Calculations on Tl2Sr(SeO4)2 (space group R-3m) with DFT (r2SCAN) yield a K_0 of 37 GPa.
Calculations on intermetallic La2Pd3Zn4Al (space group P-4m2) with DFT (r2SCAN) yield a K_0 of 92 GPa.
With DFT (r2SCAN), we obtain for SrMgCu2Ge2 (space group P-3m1) a K_0 of 71 GPa.
Calculations on C8H17NO2 (space group P21) with r2SCAN+rVV10 yield a K_0 of 17 GPa.